First-principles data

crystal	symmetry	case	functional	result
HfSe<sub>2</sub>	P6<sub>3</sub>/mmc	2D form, 3 ML	LDA	ionization potential 6.1 eV
Hf<sub>2</sub>ZrS<sub>4</sub>Se<sub>2</sub>	C2/m	2D form, 2 ML	PBE+D3(BJ)	computed smallest direct gap 0.816 eV
Cd<sub>5</sub>ZnP<sub>2</sub>As<sub>2</sub>	Cmmm	-	GGA-PBEsol	computed band gap 0.0 eV
(010) In<sub>2</sub>AlAs<sub>2</sub>Sb surface	Imm2	4.3 Å thin film	HSE	ionization potential 5.1 eV